Within HSE06 hybrid DFT, wolframite-type MnMoO4 (P2/c) is found to have a calculated Eg of 2.81 eV.